Calculated properties

Task: estimate the r²SCAN result for a self-supporting film (orientation (111), thickness 0.61 nm) of Co1 Si2 [#225] (6 atomic layers, both faces Si-terminated and cut 0.77 Å above the next Co layer, with 8.2 O atoms/nm² adsorbed in an ordered layer on the top face).
Answer: z(O) − z(highest film atom) 0.99 Å and smallest O adatom–Si nearest-neighbour separation 1.60 Å